[PET-OMat-S (machine-learned potential)] Ge5 Sn2 in #2, antimony on the germanium site (site 2 of 5), substitution level 1/20: substitution energy = 0.37 eV
[GGA-PBEsol] As1 Fe2 Ni1(100) in #139, 7.0 Å thin film: density of states within about 0.2 eV of the Fermi level = 0.720 states/eV per atom, largest spin moment on one atom = 2.535 μB